DFT results

We ran r²SCAN+rVV10 on trigonal ZrV4S10 [No. 164] (-3% biaxial strain in the (0001) plane, other dimensions held) and found that its magnetic moment is 0.26 μB per atom.

When monoclinic VRh3As4 [No. 6] is calculated with HSE, the density of states within about 0.2 eV of the Fermi level is 0.249 states/eV per atom, the spin polarisation near the Fermi level is -47.80 % and the largest spin moment on one atom is 1.693 μB.

We ran r²SCAN on monoclinic ScGdY2S6 [No. 12] (remark: doubtful: it includes the strain energy of another functional's geometry) and found that its formation energy is -2.33 eV per atom.

When cubic Mn3Se4 [No. 227] (on the lattice of Ni3Se4) is calculated with GGA-PBEsol, the density of states within about 0.4 eV of the Fermi level is 0.863 states/eV per atom, the spin polarisation near the Fermi level is -57.58 %, the shear modulus (Hill average) is 19.15 GPa, the Young's modulus (Hill average) is 53.98 GPa, the elastic constant C11 is 126.4 GPa and the elastic constant C12 is 85.33 GPa.

We ran vdW-DF-C09 on monoclinic ordered TiS0.8Se1.2 [No. 8] (Cm order with 47% unlike pairs) and found that its density of states within about 0.4 eV of the Fermi level is 0.322 states/eV per atom.

When tetragonal Zn3SeTe2 [No. 119] is calculated with GGA-PBEsol (remark: without LO-TO splitting), the highest zone-center phonon is 207 cm⁻¹.

We ran DFT-LDA on monoclinic H2VO3 [No. 15] (spins alternating (001) planes) (remark: doubtful: it includes the strain energy of another functional's geometry) and found that its energy relative to the ferromagnetic start is -26.19 meV per V atom.

When Zr6In2N [P4/mmm] (on the lattice of Ti6In2N) is calculated with DFT-LDA, the density of states within about 0.2 eV of the Fermi level is 0.823 states/eV per atom.

When orthorhombic CdCa2O3 [No. 71] is calculated with HSE, the formation energy is -2.36 eV per atom.

When hexagonal SnPt2Si2 [No. 194] is calculated with MACE-MPA-0 (machine-learned potential), the volume is 17.8 Å³ per atom.

When tetragonal CoHgC4N4Se4 [No. 82] (-1.6% biaxial strain in the (001) plane) is calculated with HISS (remark: doubtful: the k-points may have missed a band edge, or a crossing of bands), the calculated band gap is 3.83 eV.

We ran HSE on Zn3CdGa2N2O4 [P1] (-0.75% uniaxial strain along [100]) and found that its calculated band gap is 2.21 eV.

When hexagonal CdPd2 [No. 194] is calculated with AM05, the volume is 16.1 Å³ per atom.

When tetragonal AlPt2Ti [No. 123] is calculated with PET-OMat-S (machine-learned potential), the formation energy is -0.96 eV per atom.

When BaPdBN [P4/nmm] is calculated with HSE (remark: doubtful: it includes the strain energy of another functional's geometry), the formation energy is -0.86 eV per atom.

We ran r²SCAN on hexagonal CrNbP [No. 189] and found that its magnetic moment is 0.00 μB per atom.